Calculated properties

CsSiN2H (#8) by r²SCAN+rVV10 → calculated density 3.94 g/cm3, formation energy ΔEcp relative to the most competing phases 17 meV per atom, cohesive energy (E_coh) 4.32 eV/atom
CaMgSi (#194) by r2SCAN → calculated density 2.24 g/cm3, formation energy ΔEcp relative to the most competing phases 94 meV per atom, cohesive energy (E_coh) 3.24 eV/atom, DOS at the Fermi level 0.10 per eV per atom
Bi3Rh3W5O24 (P1) by r2SCAN → calculated density 8.36 g/cm3, formation energy ΔEcp relative to the most competing phases 49 meV per atom, cohesive energy (E_coh) 5.53 eV/atom
Ca2LaVO6 (Cmc21) by r2SCAN → calculated density 4.14 g/cm3, formation energy ΔEcp relative to the most competing phases -21 meV per atom, cohesive energy (E_coh) 6.26 eV/atom
HgAs2O3 (#191) by r²SCAN+rVV10 → calculated density 5.11 g/cm3, formation energy ΔEcp relative to the most competing phases 171 meV per atom, cohesive energy (E_coh) 3.48 eV/atom
SrMo2N3 (#160) by r²SCAN+rVV10 → calculated density 7.75 g/cm3, formation energy ΔEcp relative to the most competing phases 180 meV per atom, cohesive energy (E_coh) 5.41 eV/atom, DOS at the Fermi level 0.20 per eV per atom
RbIr2Si2 (#139) by r2SCAN → calculated density 8.02 g/cm3, formation energy ΔEcp relative to the most competing phases 77 meV per atom, cohesive energy (E_coh) 5.37 eV/atom, DOS at the Fermi level 0.36 per eV per atom
BaYS2 (R-3m) by r2SCAN → calculated density 4.65 g/cm3, formation energy ΔEcp relative to the most competing phases 15 meV per atom, cohesive energy (E_coh) 5.35 eV/atom, DOS at the Fermi level 0.37 per eV per atom
SrPrAl4 (#216) by BEEF-vdW → calculated density 4.14 g/cm3, DOS at the Fermi level 0.50 per eV per atom
BaIrAl (#129), spin polarization neglected by r2SCAN → calculated density 7.56 g/cm3, cohesive energy (E_coh) 4.86 eV/atom, DOS at the Fermi level 0.451 per eV per atom
CaPtF6 (R-3) by r²SCAN+rVV10 → calculated density 5.21 g/cm3, formation energy ΔEcp relative to the most competing phases -84 meV per atom, cohesive energy (E_coh) 4.31 eV/atom; vs measured: density = 4.86 g/cm³ (LiSbF6 type, powder)
LaInTe2 (#166) by r²SCAN+rVV10 → calculated density 5.77 g/cm3, formation energy ΔEcp relative to the most competing phases 104 meV per atom, cohesive energy (E_coh) 4.17 eV/atom
GaSbO4 (Cmmm) by r²SCAN+rVV10 → calculated density 6.62 g/cm3, cohesive energy (E_coh) 4.74 eV/atom; vs measured: GaSbO4 (tetragonal, P42/mnm): density = 6.57 g/cm³ (powder, from lattice parameters, X-ray density)
LiZnVO4 (#33) by r2SCAN → calculated density 3.45 g/cm3, formation energy ΔEcp relative to the most competing phases 27 meV per atom, cohesive energy (E_coh) 5.02 eV/atom; vs measured: LiZnVO4 (spinel, Fd-3m): density = 4.34 g/cm³ (high-pressure spinel form, X-ray density)
Rb4K4I7Br (P-43m) by r²SCAN+rVV10 → calculated density 3.89 g/cm3, formation energy ΔEcp relative to the most competing phases 32 meV per atom, cohesive energy (E_coh) 2.87 eV/atom
YBiO2Br2 (#11) by r2SCAN → calculated density 6.29 g/cm3